Crystal, Space group, System, Functional, Calculated band gap [eV], experimental value
Cu3AsSe4, P-43m, external pressure of 0.5 GPa, hybrid DFT (HSE06), 0.00, Cu3AsSe4 (I-42m) at ambient pressure: band gap 0.88 eV (298 K)
SrCa2Cd3Se6 (strontium calcium cadmium selenide), C2, -, N12-SX, 2.06, -